First-principles data

crystal & symmetry & case & theory & remark & result \\
\hline
NdPa$_{2}$O$_{6}$ & Immm, #71 & - & hybrid DFT (HSE06) & - & cell volume per atom 13.6 Å3/atom \\
TaNb$_{2}$C$_{2}$ & R$\bar{3}$m, #166 & (01$\bar{1}$5) face & DFT (r2SCAN) & on (01−15), next to Nb & dissociation barrier of adsorbed H$_{2}$ (r2SCAN) 0.05 eV; r2SCAN final-state (FS) energy of H$_{2}$ split into neighbouring adsorbates -0.77 eV; r2SCAN transition-state energy for H$_{2}$ dissociation -0.24 eV \\